DFT results

compound & space group & case & method & result \\
\hline
NiSeO4·H2O & C2/c & - & r2SCAN+U & ΔE$_{f}$ -1.06 eV/atom \\
Y$_{6}$Bi$_{17}$CrO$_{36}$ & P1, triclinic & - & r2SCAN meta-GGA & shear modulus μ 28 GPa; modulus of elasticity 71 GPa \\
CaLaCu$_{4}$ & Imm2, orthorhombic & - & r2SCAN meta-GGA & magnetization M 0.00 Bohr magnetons per atom \\
Th$_{3}$RuTe$_{2}$ & Cmcm, orthorhombic & (010) slab & r2SCAN+rVV10 & surface formation energy 0.85 J m-2 \\
strontium pyrotantalate (Sr$_{2}$Ta$_{2}$O$_{7}$) & Cmcm, orthorhombic & - & HSE06 hybrid DFT & magnetization M 0.00 Bohr magnetons per atom \\
Ti5Ga3 & I4/mcm & (101) surface & r2SCAN meta-GGA & work function 3.91 eV \\
PdIn$_{7}$Se$_{20}$ & P1, triclinic & - & r2SCAN+rVV10 & bulk modulus B 17 GPa \\
lanthanum orthoantimonate (LaSbO$_{4}$) & P2$_{1}$/c, monoclinic & - & r2SCAN+rVV10 & computed band gap 3.85 eV \\